DFT results

With optB88-vdW, we obtain for NbRuP in F-43m a computed energy gap of 0.27 eV.
Calculations on Fe4TiSc in F-43m, no. 216 with optB88-vdW (remark: doubtful) yield a formation energy per atom of -0.32 eV atom⁻¹.
With rVV10, we obtain for BiY3Se4F4 in P3m1, no. 156 a B0 of 71 GPa.
With evGW@r²SCAN, we obtain for Al3In2N5 in R3m, no. 160 (at 20 GPa) a computed energy gap of 2.69 eV.
With PBEsol, we obtain for cadmoselite (CdSe) ((10-10) plane strained biaxially by -0.5%) a computed lowest direct bandgap of 0.530 eV. Measurements on unstrained CdSe (P63mc) find a band gap of 1.7 eV (bulk).
Calculations on SnRhBaGe2 in I4mm, no. 107 (using the BaNiSnGe2 cell parameters) with r2SCAN yield an average nearest-neighbor distance ⟨dNN⟩ of 2.698 Å and a mean distance between the rhodium site and the 5 closest atoms of 2.512 Å.
Calculations on C54 TiGe2 in Fddd (+2% biaxial strain in the (100) plane, other dimensions held) with r2SCAN yield a near-Fermi-level density of states (DOS, window half-width ≈ 0.2 eV) of 0.365 states/eV per atom, a strain energy per atom of 12.42 meV per atom and an avg. in-plane stress (+ = tension) of 5.850 GPa.
Calculations on L21 AlCo2Ti (uniaxial strain ∥ [110]: +2%, transverse dimensions constant) with PBEsol (remark: without LO-TO splitting) yield a highest optical phonon frequency at Γ of 346 cm-1.
Calculations on AlGeO3 in P-31m with PET-MAD-S 1.6 (machine-learned potential) yield an elastic stiffness c44 of 41.61 GPa, an isotropic Poisson ratio (VRH) of 0.277, an aggregate compressional wave velocity VP of 7.379 km/s, a polycrystalline shear wave velocity of 4.101 km/s and a Debye temperature from elastic constants of 599.1 K.
Calculations on Cs2NaTlF6 in Fm-3m with B3LYP yield a computed lowest direct bandgap of 5.742 eV.
Calculations on AlAgCsFrCl6 in F-43m, no. 216 with PBEsol+SOC yield a formation energy per atom of -1.58 eV atom⁻¹.
Calculations on NbO in Pm-3m, no. 221 ((110) plane strained biaxially by +3%) with r2SCAN yield a min. optical phonon freq. at Γ (imag. as negative) of 84.20 cm-1.
Calculations on Mg3ZnO4 in Pm-3m (-3% uniaxial strain along [111]) with G0W0+BSE yield a refractive index at 589 nm including excitonic effects of 1.808.
With PBEsol, we obtain for CuYTe2O8 in P-1, no. 2 (remark: without LO-TO splitting) a highest optical phonon frequency at Γ of 685 cm-1.
Calculations on HfLaSr2O6 in C2/m, no. 12 with PBEsol yield a formation energy per atom of -3.01 eV atom⁻¹.
With PBEsol, we obtain for CuSrLiF6 in P312, no. 149 a volume per atom of 13.1 Å3/atom.